* adsorbate-free Al (111) facet, surface Al atom (bonded to 7 Al, and to N and O of the adsorbate; 0.3 Å above the adsorbate-free surface's top heavy atom) beside reacted NO (split into N (on Al) and O (on Al)), adsorbed at an areal density of 0.91/nm²: r2SCAN+rVV10 (remark: other products may be lower) min. Al-Al bond distance 2.77 Å, longest Al-Al bond distance 3.01 Å, length of the Al-N bond to the adsorbed species 1.82 Å, length of the Al-O bond to the adsorbed species 1.83 Å